With PBEsol+D3, we obtain for LiO₂I in P4₂/ncm, No. 138 an E_f of -1.18 eV/atom.
Calculations on Ba₂FeO₅ in I4mm, No. 107 (++− spin pattern) with SOGGA yield a net spin moment of 0.08 μ_B/atom.
Calculations on MgPd₂ in Pnma, No. 62 with LDA yield a density of states within about 0.4 eV of the Fermi energy of 0.385 states/eV per atom.
With LDA, we obtain for SnPt2STe4Se in Cm (+4.5% shear strain between [001] and [010]) a density of states within about 0.2 eV of the Fermi energy of 0.209 states/eV per atom.
Calculations on Mn₅Ni in Amm2, No. 38 with SevenNet-0 (machine-learned potential) yield a compression modulus of 191 GPa.
Calculations on Pb₂GeO₄ in P2₁/c, No. 14 with PBEsol yield an electron band mass of 0.76 m_0.
With SevenNet-0 (machine-learned potential), we obtain for Mg₂Sc₂Li in I4/mmm, No. 139 ((100) plane strained biaxially by +2%) a volume of 22.4 Å³/atom.
With PBEsol, we obtain for Y₂CoWO₆ in R-3, No. 148 (in the ferromagnetic phase) a net spin moment of 0.30 μ_B/atom.
Calculations on CoPtNi₃Al₃ in Amm2, No. 38 ((010) plane strained biaxially by +1.5%) with PBEsol yield a density of states within about 0.2 eV of the Fermi energy of 0.643 states/eV per atom, a strain energy per atom of 5.877 meV atom⁻¹ and a direction-averaged in-plane stress σ_ip (positive for tension) of 5.101 GPa.
Calculations on Sr₂AuAl in Amm2, No. 38 with HSEsol yield a theoretical bandgap energy of 0.00 eV.
Calculations on Pb₂GeS₃ in Amm2, No. 38 with PBEsol yield an E_f of -0.43 eV/atom.
With SCAN, we obtain for Cu₂InAlSe₄ in Fmm2, No. 42 an optical absorption threshold at 10 per micron of 1.779 eV, a R at 589 nm of 25.82 %, a refractive index n (λ = 589 nm) of 2.918, a 589 nm extinction coefficient of 0.621, a refractive index n (λ = 193 nm) of 2.395 and a 193 nm extinction coefficient of 1.906.
Calculations on CaFe₂Si₂ in I4/mmm, No. 139 (uniaxial strain ε = -3% along [001]) with HSE06 yield a net spin moment of 1.10 μ_B/atom.
Calculations on C₆H₁₆I₂N₂Pd in C2/c, No. 15 (at 4 gigapascals) with M05 yield a theoretical bandgap energy of 3.51 eV.
Calculations on Ir₇In in Fm-3m, No. 225 (same cell size and shape as Pt₇In) with r2SCAN yield a mean nearest-neighbour distance of 2.815 Å and an average of the 12 shortest interatomic distances from the Ir site of 2.815 Å.
Calculations on USn in R-3m, No. 166 (+2.4% axial strain along [0001] at fixed cross-section) with WC (remark: doubtful) yield a ⟨v_F⟩ of 2.365 10⁵ m/s.
With r2SCAN, we obtain for Li₂Ba₂BiSb in Imma, No. 74 ((001) plane strained biaxially by -2%) a volume of 31.2 Å³/atom.
With r2SCAN, we obtain for BaPbAu₂As₂ in P-3m1, No. 164 ((11-20) plane strained biaxially by -0.8%) a density of states within about 0.2 eV of the Fermi energy of 0.134 states/eV per atom, a strain energy per atom of 1.142 meV atom⁻¹ and a direction-averaged in-plane stress σ_ip (positive for tension) of -0.839 GPa.
With PBEsol, we obtain for Mn₂S₃ in R-3c, No. 167 (-1.5% equibiaxial strain in (0001), other strain components zero) a mean nearest-neighbour distance of 2.244 Å, a smallest first-neighbour distance of manganese of 2.244 Å and a largest Mn–ligand distance in the first coordination shell of 2.287 Å.
Calculations on Co₃Al₃Si in R-3m, No. 166 with r2SCAN yield a net spin moment of 0.19 μ_B/atom.
With PBEsol, we obtain for Zn2GaBiO6 in R3 a theoretical bandgap energy of 0.21 eV.
With r2SCAN, we obtain for CaPb2Te3 in Immm a volume of 34.3 Å³/atom.
Calculations on WSeS in C2/m, No. 12 with r2SCAN+D3(BJ) yield a volume of 19.2 Å³/atom.
Calculations on TiRh7 in Fm-3m (+2% biaxial strain in the (110) plane) with MS-B86bl (remark: doubtful: the k-mesh, or the interpolation on it, may be too coarse) yield a density of states within about 0.2 eV of the Fermi energy of 0.878 states/eV per atom.
With PBEsol, we obtain for AgSc₄AlSe₈ in P-42m, No. 111 (remark: without LO-TO splitting) a highest phonon wavenumber at q = 0 (without LO–TO splitting) of 351 1/cm.
Calculations on Zr₃Se₂ in I4/mmm, No. 139 with GFN1-xTB (tight binding) (remark: doubtful: it relaxed to a cell whose proportions differ from the given one's by over 8%) yield a volume of 24.3 Å³/atom.
Calculations on Ru₈Ga in I4/mmm, No. 139 (same cell size and shape as Cu₈Ga) with PBEsol yield a stiffness matrix element C33 of 827.6 GPa, a stiffness matrix element C44 of 338.9 GPa, a Poisson's ratio (Voigt–Reuss–Hill average) of 0.305, a polycrystalline P-wave velocity of 8.165 km s⁻¹, a S-wave velocity of the polycrystalline material of 4.325 km s⁻¹ and a Debye temperature from elastic constants of 635.2 K.
Calculations on Ti8Fe6IrRh in I4/mmm with PBEsol yield a compression modulus of 210 GPa.
With HSE06, we obtain for CoAgCu₆ in P2/m, No. 10 a volume of 12.9 Å³/atom.
Calculations on Fe₅Sn in P-3m1, No. 164 ((0001) plane strained biaxially by -3%) with PET-OMat-S (machine-learned potential) yield a strain energy per atom of 21.19 meV atom⁻¹ and a direction-averaged in-plane stress σ_ip (positive for tension) of -8.885 GPa.
Calculations on YClAt2 in R3m (on the lattice of LaClAt2) with r2SCAN+rVV10 yield a hole effective mass (harmonic mean over directions) of 0.544 m_0.
Calculations on TiSn₃S₄Te₄ in C2, No. 5 ((100) plane strained biaxially by -1.5%) with PBEsol yield a volume of 26.4 Å³/atom.